CsRbCd2P2 (P-3m1), Ge substituting for P, 1 in 8 | r2SCAN (remark: doubtful: the moment doesn't fit the electron count, so bands are partly filled on this k-mesh) | total magnetization of the cell: 0.556 μB | maximum site-projected spin moment: 0.172 μB
Sc2AuAl3(10-10) surface (P6_3/mmc), 13.9 Å film | r2SCAN+SOC (remark: doubtful: it includes the strain energy of another functional's geometry) | specific surface energy: 1.4 J m⁻²
Ag3Cu7(101) surface (P4/mmm), 11.2 Å film | PET-OMAD-S (machine-learned potential) | specific surface energy: 1.6 J m⁻²
MgMn5Se6 (P-62m) | r2SCAN | E_f: -0.9 eV/atom
Hf2AgCu (P4mm) | GAM (remark: doubtful: it includes the strain energy of another functional's geometry) | E_f: 0.0 eV/atom
Pt7Ni4 (P-1) | PBEsol | lowest q = 0 optical phonon frequency ν_opt (minus sign if imaginary): 69.99 1/cm
Mg3IrCu2 (P-3m1), neutral Cu_Mg (next to 5 Cu and 3 Ir), 48-atom cell | PBEsol | N(E) within ~0.4 eV of EF: 0.324 states/eV per atom
MgTi2Rh3 (P4/mmm), neutral V_Ti, 24-atom cell | r2SCAN | average outward relaxation of the first-neighbor shell around the defect: 0.004 Å | maximum atomic displacement in the host lattice: 0.084 Å